Q: What does r2SCAN give for W3Co3N (Fd-3m)?
A: The bulk modulus is 298 GPa.

Q: What does r2SCAN give for Na$_{8}$As$_{2}$Te (#166)?
A: The bulk modulus is 23 GPa.

Q: What does PBEsol give for ordered Zr$_{0.25}$Ti$_{0.75}$N (#65)?
A: The bulk modulus is 288 GPa.

Task: estimate the r2SCAN result for Mg6SiO8 (Fm-3m).
Answer: bulk modulus 159 GPa

Q: What does r2SCAN give for HoTiSi (#129)?
A: The bulk modulus is 97 GPa.

Q: What does r2SCAN+rVV10 give for NaRh(SO$_{4}$)$_{2}$ (#12)?
A: The bulk modulus is 55 GPa.

Q: What does r2SCAN give for Li$_{2}$HfWO$_{6}$ (#146)?
A: The bulk modulus is 127 GPa.

Task: estimate the r2SCAN result for Mg$_{2}$TaN$_{3}$ (#36).
Answer: bulk modulus 130 GPa

Q: What does r2SCAN give for Li$_{3}$FeSi$_{2}$O$_{7}$ (#4)?
A: The bulk modulus is 61 GPa.

Q: What does r2SCAN+U+rVV10 give for CaTiF$_{5}$ (#15)?
A: The bulk modulus is 77 GPa.

Q: What does r2SCAN give for Ti5GaSb2 (I4/mcm)?
A: The bulk modulus is 128 GPa.

Task: estimate the r2SCAN+rVV10 result for Ge$_{4}$SiS$_{6}$ (#9).
Answer: bulk modulus 19 GPa

Task: estimate the r2SCAN+U result for HfV2O6 (P42/mnm).
Answer: bulk modulus 243 GPa

Task: estimate the r2SCAN result for FeCo$_{8}$ (#139).
Answer: bulk modulus 205 GPa

Task: estimate the r2SCAN result for orthorhombic potassium rhodanide.
Answer: bulk modulus 19 GPa

Q: What does r2SCAN+rVV10 give for LiPd2Bi (Fm-3m)?
A: The bulk modulus is 102 GPa.

Q: What does r2SCAN+rVV10 give for LaMg$_{2}$Ni (#63)?
A: The bulk modulus is 55 GPa.

Task: estimate the r2SCAN result for ZrMo$_{7}$ (#229).
Answer: bulk modulus 243 GPa

Q: What does r2SCAN give for BaGe$_{2}$O$_{5}$ (barium digermanate) (#64)?
A: The bulk modulus is 113 GPa.

Task: estimate the r2SCAN result for LiTl2InF6 (Fm-3m).
Answer: bulk modulus 51 GPa

Q: What does r2SCAN give for Ba$_{6}$ZrO$_{8}$ (#225)?
A: The bulk modulus is 80 GPa.

Q: What does r2SCAN give for MnCu4Sn (F-43m)?
A: The bulk modulus is 126 GPa.

Q: What does r2SCAN give for Mg4Te3Se (P-4m2)?
A: The bulk modulus is 40 GPa.

Task: estimate the r2SCAN result for Li2SrSiO4 (I-42m).
Answer: bulk modulus 99 GPa

Q: What does r2SCAN give for AuGa (#62)?
A: The bulk modulus is 100 GPa.

Task: estimate the PBEsol result for Fe5Co3 (Im-3m).
Answer: bulk modulus 223 GPa

Q: What does r2SCAN give for La$_{3}$Ni$_{2}$Cu$_{3}$ (#63)?
A: The bulk modulus is 67 GPa.

Q: What does r2SCAN+U give for Li$_{2}$Fe$_{2}$Si$_{4}$O$_{11}$ (#2)?
A: The bulk modulus is 85 GPa.

Task: estimate the r2SCAN result for Ba$_{5}$B$_{4}$TeO$_{14}$ (#128).
Answer: bulk modulus 77 GPa

Task: estimate the r2SCAN+rVV10 result for RbBr$_{4}$ (#1).
Answer: bulk modulus 12 GPa

Q: What does r2SCAN+U+rVV10 give for Fe7Sb10O18Br8 (P-1)?
A: The bulk modulus is 32 GPa.

Task: estimate the r2SCAN+U result for Ba$_{2}$MgFe$_{2}$B$_{2}$P$_{4}$O$_{18}$ (#1).
Answer: bulk modulus 96 GPa